Calculated properties

Task: estimate the DFT (r2SCAN) result for an In atom (bonded to 5 O; 3.76 Å from the defect) at an O vacancy holding one H (charge -1; as H on metal; the missing O was bonded to 2 In and 1 Ga; nearest metals In at 1.4 Å, In at 2.1 Å, Ga at 2.7 Å, Ga at 3.2 Å and Zn at 3.2 Å) in amorphous InGaZnO4 of low density (5.53 g/cm³) (remark: such values missed their lab check, which had only other elements; a learned potential made the glass; it may ionize in a larger cell; metals trap two of the electrons, and in HSE06 such forms are almost never as stable as charge +1).
Answer: C_Q(¹¹⁵In) -232 MHz and EFG asymmetry parameter η 0.65